Within HISS, a Si dangling-bond center (•Si≡N3) with its Si replaced by Al near the interface between SiO₂ and the underlying Si₃N₄ (in the amorphous Si₃N₄, 2.0 Å away from interface 1) (remark: one site in one model; the glass itself may hold the carrier; the same calculation in HSE06 missed its lab check) is found to have a -1/-3 CTL referenced to the VBM of amorphous Si₃N₄ of 4.86 eV.